Calculated properties

GaP, complex of a missing Ga atom and a N atom occupying a P lattice site, defect charge -3, point group C3v | PBEsol at r2SCAN's lattice | average N–Ga bond length (3 bonds of the defect N, 64-site supercell, single k-point): 1.914 Å